Calculated properties

- wurtzite GaN [P6$_3$mc], ($\mathrm{V_{N}}$ + $\mathrm{Fe_{Ga}}$) complex, spin state with total moment 4 μB for defect charge +2 and 5 μB for defect charge +1: HSE06 mass-weighted lattice relaxation ΔQ between the +2 and +1 charge states 5.30 amu^½ Å, maximum atomic displacement between charge states +2 and +1 0.35 Å
- a-In–Ga–Zn–O with cation ratio In:Ga:Zn = 2:1:3, O atom (bonded to 3 In and 1 Ga; 2.78 Å from the defect) at an O vacancy (charge 0; the missing O was bonded to 2 In, 1 Ga and 1 Zn; nearest metals In at 2.3 Å, In at 2.4 Å, Zn at 2.5 Å, Ga at 3.0 Å and Zn at 3.2 Å): HSE06 on r2SCAN geometries (remark: such values missed their lab check; a learned potential made the glass) oxygen-17 quadrupolar coupling C_Q 3.84 MHz
- gaseous La(NMe2)2(OH), name: bis(dimethylamido)(hydroxo)lanthanum: binary-encounter-Bethe (BEB) theory on Hartree-Fock orbitals with an ωB97M-V threshold (remark: not checked against measurements) total ionization cross section at an incident electron energy of 8 eV 0.169 Å², total ionization cross section at an incident electron energy of 10 eV 0.898 Å², total ionization cross section at an incident electron energy of 12 eV 1.87 Å², total ionization cross section at an incident electron energy of 15 eV 4.01 Å², total ionization cross section at an incident electron energy of 20 eV 8.72 Å², total ionization cross section at an incident electron energy of 30 eV 15.6 Å²
- S-covered Ru(10$\bar{1}$0) at a coverage of 2.2 S atoms/nm², starting from the clean surface, removal of one surface atom as Ru(g), simulation cell with a 0.92 nm² cross-section parallel to the surface: rev-vdW-DF2//r2SCAN+rVV10 (remark: not checked against measurements; an upper bound; r2SCAN+rVV10's magnetism here may be an artefact) lowest removal energy found among the sites, with any ligands supplied by the surface 8.10 eV
- SiHCl3 adsorbed on Si-terminated tetragonal WSi2(112) precovered with 4.0 N(CH3)2 per nm², 1.24 nm² cell: optB88-vdW//rev-vdW-DF2 (remark: the same calculation in rev-vdW-DF2 missed its lab check on clean surfaces) adsorption energy E$_{ads}$ (negative = bound) -0.51 eV, shift in adsorption energy vs. the clean surface (positive if weaker) -0.01 eV
- Si(110) surface with each topmost Si atom bonded to one H atom, etch step (*Si)SiF3 → *SiF + SiF2(g) (SiF2 leaving; once the site has reacted with 2 HF), computational cell spanning 1.25 nm² in the surface plane: HSE06-D3(BJ)//r2SCAN+rVV10 with a ωB97M-V cluster correction (remark: r2SCAN+rVV10 missed its lab check on barriers; a lower path may exist) activation energy barrier 1.71 eV
- hydroxylated (101) face of α-cristobalite SiO$_2$ with 4.9 OH nm⁻² present as single silanols, band of the O-H stretch of OH bonded to Hf (the highest in wavenumber of 3 such; one mode per cell) at the reacting site before the step Hf-O-H* + Zr(NMe2)4 → Hf-O-Zr(NMe2)3* + HNMe2 (earlier: HfCl4 binds at O-H and loses Cl as HCl, then H2O replaces the grafted group's Cl with OH, releasing HCl (three times)), cell covering 1.6 square nanometres: r2SCAN+rVV10 (remark: such values missed their lab check in r2SCAN+rVV10) harmonic frequency 3928 cm⁻¹, ν$_{anh}$ (Morse estimate) 3743 cm⁻¹, harmonic wavenumber with deuterium substituted for hydrogen 2864 cm⁻¹
- CHNHC on Co/Si-terminated CoSi$_2$(110): r2SCAN+rVV10//rev-vdW-DF2 (remark: the same calculation in rev-vdW-DF2 missed its lab check) energy of formation from CH$_4$(g), NH$_3$(g) and H$_2$(g) 3.24 eV
- Si$_{32}$P$_4$O$_{74}$ model of phosphosilicate glass with one phosphorus atom per eight silicon atoms, reaction P=O + H2 → P(H)-OH of one molecule with one P=O bond, one reaction site chosen for a low transition state: 1.46 Å double bond, attacked P 4-fold coordinated by O, doubly bonded O coordinated to 1 P: transition-state theory on r2SCAN+rVV10 (remark: not checked against measurements; the glass is a bond-switching model; other bonds change too; may be several orders of magnitude too high; the highest of 2 saddles; rough, as the saddle's unstable mode wasn't resolved; no tunnelling or back reaction) log10 of the reaction rate constant k in s⁻¹ at 25 °C, starting from the molecular precursor state beside the bond -19.1, base-10 logarithm of the per-bond reaction rate in s⁻¹ under equilibrium with the gas phase (p = 1 bar, T = 25 °C) -24.6
- amorphous-phase HfSiO$_4$, reaction Si-O + HCl → Si-Cl + H-O of one molecule with one Si-O bond, reaction at Si in 4-fold O coordination, cleaving a representative 1.65 Å bond to O that is linked to 1 Si and 2 Hf at 95° and 127° to the cleaved bond: r2SCAN+rVV10 (remark: this method missed its lab check on reaction energies; a learned potential made the glass; other bonds change too; the search is unsure in glasses with a metal; the molecule splits at another bond first) ΔE$_{rxn}$ (vs. free molecule + empty glass, negative = favourable) 1.06 eV
- GaAs [F$\bar{4}$3m], ordered alloy with Mn substituting for 1 of 8 Ga atoms, F$\bar{4}$3m Ga$_7$MnAs$_8$ simulation cell, zero net charge: r2SCAN (remark: good to about 1 Å³) solute-induced change in volume ΔV per atom of manganese, referenced to the pure matrix 1.6 Å³
- ordered In$_{0.25}$Al$_{0.75}$As [P$\bar{4}$3m], $\mathrm{Sr_{In}}$ center, ordered phase of the alloy: r2SCAN (remark: the spin is unsure) number of unpaired electrons in the 0 charge state 1, number of unpaired electrons in the -1 charge state 0.0
- S-substituted two-Si-backed N dangling bond in the interface region of Si$_3$N$_4$ on polar GaN surfaces, GaN(0001)/a-Si$_3$N$_4$, Ga face, interface 1, distance 5.4 Å into a-Si$_3$N$_4$: HSE06 (remark: one site in one model; the glass itself may hold the carrier; this method missed its lab check) Fermi level position above the GaN VBM where the stable charge state changes between +1 and 0 0.61 eV
- amorphous InGaZnO$_4$ with 6.9 OH groups/nm², N atom (in C8H20N2OTa; bonded to 2 C and Ta) of the adsorbed product of the step O-Ta(NtBu)(NEt2)2* + H2O → O-Ta(NtBu)(NEt2)(OH)* + HNEt2 (earlier: Ta(NtBu)(NEt2)3 binds at O-H and loses NEt2 as HNEt2), surface coverage 0.86 nm⁻²: HSE06 ΔSCF on r2SCAN+rVV10 geometries (remark: its lab check passed, but had no case like this; one small patch, and a learned potential made the glass; the surface is metastable, as it has a lower form; the product may have lower forms) N 1s core-level binding energy (CLBE, from the surface's pre-adsorption vacuum level, aligned to one measured peak) 402.05 eV
- tetragonal SrTiO$_3$, $\mathrm{Cu_{Ti}}$ center, spin state with total moment 0 μB for defect charge +1 and 1 μB for defect charge 0: DD-r2SCAN (remark: depends on the cell's size; the host itself traps this carrier about as well; may include a distortion of the host itself) (+/0) charge transition level above the VBM 0.83 eV, (+/0) charge transition level below the CBM 2.93 eV
- Ta [Im$\bar{3}$m], interstitial Br ($\mathrm{Br_{i}}$) diffusion, P_Br$_2$ = 1 bar, hypothetical dilute solution with compound formation suppressed: r2SCAN + harmonic transition-state theory (remark: not checked against measurements) log10 permeability in atoms/(m·s) at 100 °C -43.3, log10 permeability in atoms/(m·s) at 400 °C -16.4, log10 permeability in atoms/(m·s) at 800 °C -3.8
- NbSi$_2$ [P6$_2$22], free-standing (10$\bar{1}$1) slab, 0.78 nm thick,, 20 atomic layers, symmetric Si termination, as-cut d$_{12}$ = 0.67 Å to the subsurface Si layer: r2SCAN (remark: partly reconstructed from the ideal cut) signed vertical separation of layers 1 and 2 from the top after relaxation (negative: layers swapped) -0.440 Å, relaxed interlayer distance between layers 2 and 3 from the top 1.057 Å, relaxed interlayer distance between layers 3 and 4 from the top 0.471 Å
- reaction Rh(cod)(Cp)* → Rh(cod)* + (Cp)* on Rh(111) precovered with 1.3 (Cp) per nm², 1.57 nm² cell, cod: 1,5-cyclooctadiene: harmonic transition-state theory on optB88-vdW//rev-vdW-DF2 (remark: the same calculation in rev-vdW-DF2 missed its lab check on clean surfaces' barriers; the path may rise further; only an estimate, as no saddle converged; may be too fast, as any rise to the separated fragments isn't counted) base-10 logarithm of the forward reaction rate constant in s⁻¹ at 200 °C 7.2, base-10 logarithm of the forward reaction rate constant in s⁻¹ at 300 °C 8.2, base-10 logarithm of the forward reaction rate constant in s⁻¹ at 400 °C 8.9
- Cl loss from AlCl₃* to give AlCl₂* and Cl* on the Al-terminated (110) facet of Al₃Ti already carrying 17.1 Al adatoms per nm², lateral cell area: 1.4 nm²: harmonic transition-state theory on rev-vdW-DF2 (remark: this method missed its lab check on clean surfaces' barriers; may be too fast, as any rise to the separated fragments isn't counted) log10 of the reaction probability per gas-surface collision at 300 °C 0.0
- the gas-phase protolysis TaI5 + CH3CH(CH3)OH → Ta(CH3CH(CH3)O)I4 + HI: PW6B95-D3(BJ)//ωB97X-D3(BJ) (remark: the same calculation in ωB97M-V missed its lab check on activation energies) 298 K activation enthalpy for the singlet channel measured from the separated-reactant asymptote -12.6 kJ mol⁻¹
- the gas-phase protolysis Ta(NH2)3I2 + NH3 → Ta(NH2)4I + HI: PBE0-D3(BJ)//ωB97X-D3(BJ) (remark: the same calculation in ωB97M-V missed its lab check on transition metals' reaction enthalpies) ΔH of reaction at 298 K 55.1 kJ mol⁻¹
- rock salt GaN with Li on 12.5% of the cation sites and Ti on 25% of the cation sites, stress-free, one quasi-random Ga30Ti12Li6N48 cell: r2SCAN+rVV10 effective coordination number of gallium 5.7, average bond length of Ga 2.090 Å, effective coordination number of lithium 5.9, average bond length of Li 2.193 Å, effective coordination number of titanium 5.6, average bond length of Ti 2.061 Å
- amorphous InZnO_x (In/Zn = 5/1), O atom (bonded to 4 In at 2.08 to 2.25 Å), defect-free quenched configuration #4: r2SCAN with semicore states (remark: such values missed their lab check; a learned potential made the glass) oxygen-17 quadrupolar coupling C_Q 2.28 MHz
- the intermediate in the aqueous oxidation of the Si-C bond of Si(OH)2F-CH2SiH3 (a cluster model of SiC or SiCO) by H2O2, 3 further explicit waters, etchant at 1 mol/L, multistep oxidation; at this point: adduct: ωB97M-V/SMD//B3LYP-D4 Wiberg bond index of the Si–C bond to the leaving group 0.75, partial charge on the central Si from IAO population analysis 1.82 e, partial charge on the leaving carbon from intrinsic atomic orbital analysis -1.12 e
- otherwise bare GaP(110), reaction C2H5* → H* + C2H4(g) (β-hydride elimination; the group's β H atom goes to a surface P atom that is bonded to its site) at two bonded surface atoms (Ga-C2H5 and bare P), cell cross-section 1.25 nm² parallel to the surface: RPBE//r2SCAN+rVV10 (remark: not checked against measurements) net reaction energy to the desorbed, separated products 0.66 eV, reaction energy, final state = products on the surface before desorption 0.70 eV, energy of desorption of the gaseous product -0.05 eV
- amorphous InGaO_x (In/Ga = 1/2), In atom (bonded to 5 O; 3.82 Å from the defect) at an O vacancy holding one H (charge +1; as H on metal; the missing O was bonded to 3 In and 1 Ga; nearest metals Ga at 1.9 Å, In at 2.1 Å, In at 2.3 Å, In at 2.7 Å and In at 3.6 Å): r2SCAN (remark: not checked against measurements; a learned potential made the glass; without the cell's charged background, about 0.2 eV higher per unit of positive charge; with the core hole its sign may differ) initial-state contribution to the In 1s binding energy shift from the average over In atoms in the defect-free film 0.16 eV, initial-state ΔBE(In 1s) vs. the same atom without the defect 0.03 eV
- bare p(2x2) Ge(100) slab with buckled Ge–Ge dimers, band of the C-H stretch of CH3 bonded to N (the higher in wavenumber of 2 such; 2 modes per cell) at the reacting site after the step SiMe3(NMe2) → SiMe3* + NMe2*, cell covering 1.3 square nanometres: rev-vdW-DF2 (remark: the product may have lower forms) avg. bond length (stretching bonds) 1.108 Å
- bare AlN(0001)-2×2 surface with Al adatoms, reaction N2H4(g) → NH2* + NH2* (dissociative adsorption; NH2 goes to the Al adatom and NH2 to the Al rest atom) at an adatom and the nearest rest atom (bare Al and bare Al), cell cross-section 1.00 nm² parallel to the surface: HSE06-D3(BJ)//r2SCAN+rVV10 (remark: not checked against measurements; an electron probably moves on adsorption; the surface has already gained unpaired spins) energy of adsorption before reaction, with negative values for bound states -2.05 eV
- aqueous [Ru(C6H4O2)2(OH)(H2O)]²⁻, octahedral, doublet, ligand bound by 4 phenolic O; ligand, in any protonation state: catecholate: B3LYP-D4/C-PCM with 12 explicit outer waters mean bond length from Ru to the ligand's phenolic O 2.056 Å, average Ru–O(hydroxide) bond length 2.002 Å, mean bond length ⟨Ru–O$_w$⟩ 2.136 Å, count of donated hydrogen bonds to outer-sphere water 2, number of hydrogen bonds accepted from outer-sphere water molecules 10
- 4H-SiC [P6$_3$mc], ($\mathrm{F_{i}}$ + $\mathrm{B_{C}}$) complex, 4H polytype, charge +1, Cs symmetry, local vibrational mode: the highest of 2, mainly a stretch of F-B: r2SCAN (remark: may lie within the host's longitudinal optical band) KE(defect B)/KE(mode) 0.43, KE(defect F)/KE(mode) 0.37, polar angle θ of the displacement relative to c (defect B) 35 °
- CH$_3$CH(CH$_3$)OH(ads) → CH$_3$CH(CH$_2$)OH(ads) + H(ads) on Ir(111) at a CH$_2$CHCH$_2$ precoverage of 2.9 nm⁻², 1.03 nm² of surface per periodic cell: rev-vdW-DF2 (remark: this method missed its lab check on clean surfaces' barriers; the layer rearranges into a higher form than its reference, and a lower one may exist; any barrier to entering the layer is left out) apparent activation energy relative to the gas-phase reactant 0.27 eV
- hydroxylated monoclinic HfO$_2$($\bar{1}$11) surface (terminal OH 2.3 nm⁻², bridging OH 2.3 nm⁻²) after OH-to-Br substitution of 3.1 nm⁻², recoil ejection of HfBr from the surface, outward normal kick, whole HfBr moiety with shared ligands, anchored by 5 Hf-O, 1 Hf-Br and 1 Br-Hf bonds, Hf 2.05 Å below the highest atom, 1.31 nm² cell, 0 K: PBEsol on r2SCAN geometries (remark: not checked against measurements) E$_{removal}$ (neutral HfBr to infinite separation, unrelaxed) 20.80 eV